First-principles data

1. Zn₃S₂Te (space group P6₃mc), (101̄0) slab, film 3.4 angstroms in thickness: HSE03+SOC electron affinity 3.39 eV
2. MgSc₄Ag₅ (space group P4/mmm): r2SCAN+D3(BJ)-ATM electronic DOS in a window of about ±0.2 eV centered on the Fermi energy 0.696 states/eV per atom
3. Rh4NiPt3Ge4 (space group P-43m): GGA-PBEsol mean atomic volume 15.3 Å³ per atom
4. sodium copper trifluoride (NaCuF₃) (space group Pnma), (001) slab, film 5.4 angstroms in thickness: GGA-PBEsol maximum local spin moment 0.560 Bohr magnetons